[DFT-r2SCAN] NbMnP in P-62m: interband ε2 (0.5 eV) = 86, interband ε2 (0.75 eV) = 52, interband ε2 (1 eV) = 44, interband ε2 (1.25 eV) = 36, interband ε2 (1.5 eV) = 31, interband ε2 (2 eV) = 25
[DFT-r2SCAN] SrCrOsO6 in P312: net moment = 0.0 μB/atom
[DFT-r2SCAN] ZrNiAl-type LaPdSn, Sn-119 Moessbauer spectrometry: isomer shift against CaSnO3 or SnO2 (Sn) = 1.85 mm/s, quadrupole splitting (Sn) = -0.85 mm/s, field gradient Vzz (Sn) = 10.3 ×10²¹ V/m², field gradient's asymmetry (Sn) = 0.12
[r2SCAN+U] spinel CoCr2O4 in Fd-3m: mean Bader charge (Co) = 1.37 e, mean Bader charge (Cr) = 1.85 e, mean Bader charge (O) = -1.27 e
[DFT-r2SCAN] LiScNiSn in F-43m: distance to the next valence band = 0.25 eV
[DFT-r2SCAN] ordered SrGe0.5Si0.5 in Amm2: bulk modulus = 44 GPa
[DFT-r2SCAN] ScTiCu4Ga2 in P4/mmm: nearest neighbours (Cu–Ga) = 2.58 Å, nearest neighbours (Ti–Cu) = 2.58 Å, nearest neighbours (Sc–Cu) = 2.66 Å
[DFT-r2SCAN] Sr2Mg3Zn in R-3m: electrons per atom (filled shells, Zn 3d) = 10, band centre from the Fermi level (filled shells, Zn 3d) = -7.05 eV
[DFT-r2SCAN] Sr3Al2Si2 in Immm: resistivity times mean free path along worst axis = 436 ×10⁻¹⁶ Ω m²
[DFT-r2SCAN] Sr2Pt6BP in R-3m: elastic constant (C11) = 170 GPa, elastic constant (C12) = 106 GPa, elastic constant (C13) = 144 GPa, elastic constant (C33) = 193 GPa, elastic constant (C44) = 52.5 GPa, elastic constant (C14) = -18.0 GPa
[r2SCAN+rVV10] CsTl2Br4 in Cmcm: electrons per atom (filled shells, Cs 5p) = 6.0, band centre from the Fermi level (filled shells, Cs 5p) = -7.66 eV, electrons per atom (filled shells, Tl 6s) = 1.8, band centre from the Fermi level (filled shells, Tl 6s) = -4.23 eV, electrons per atom (filled shells, Tl 6p) = 1.0, electrons per atom (filled shells, Br 4p) = 5.4
[DFT-r2SCAN] Mg4RhCu3 in P4/mmm: reflectance (450 nm) = 65 %, reflectance (550 nm) = 64 %, reflectance (633 nm) = 65 %, reflectance (650 nm) = 67 %
[r2SCAN+rVV10] BaMg2P2 in P-3m1: field gradient Vzz (Ba) = -5.59 ×10²¹ V/m², field gradient's asymmetry (Ba) = 0.00, quadrupole coupling size (Ba) = 31.9 MHz, highest NQR line (Ba) = 16.0 MHz, field gradient Vzz (Mg) = 0.099 ×10²¹ V/m², field gradient's asymmetry (Mg) = 0.00
[r2SCAN+rVV10] BiAlS in C2/m: bulk modulus = 22 GPa
[r2SCAN+rVV10] C29H28O4 in I-4: distance to the next valence band = 0.02 eV
[r2SCAN+rVV10] C14H30O22S2Zn in P-1: volume = 9 Å³/atom
[DFT-r2SCAN] TbTiSi in P4/nmm: states at the Fermi level per eV per atom of its element (Tb 5d) = 0.51, states at the Fermi level per eV per atom of its element (Ti 3d) = 0.53, states at the Fermi level per eV per atom of its element (Si 3p) = 0.097
[DFT-r2SCAN] Ti4PtZn3 in Pmma: states at the Fermi level per eV per atom of its element (Ti 3d) = 0.91, states at the Fermi level per eV per atom of its element (Pt 5d) = 0.31, states at the Fermi level per eV per atom of its element (Zn 3d) = 0.017
[DFT-HSE06] FrRb3Na2Bi2 in P3m1: calculated band gap = 0.3 eV
[DFT-r2SCAN] Y2NiAl2 in Immm: volume = 21 Å³/atom
[DFT-r2SCAN] LaNiZn in P-62m: quadrupole coupling size (Zn) = 7.06 MHz, highest NQR line (Zn) = 2.06 MHz
[DFT-r2SCAN] CaScF5 in Immm: quadrupole coupling size (Sc) = 11.1 MHz, highest NQR line (Sc) = 2.35 MHz
[r2SCAN+rVV10] KNaNbCl6 in P-31c: effective density of valence states at 300 K = 1.6e+20 per cm³, distance to the next valence band of its spin = 0.00 eV, distance to the valence top of the other spin = 2.56 eV
[r2SCAN+rVV10] PbIn2I2Br2 in C2/m: energy of formation = -0.7 eV/atom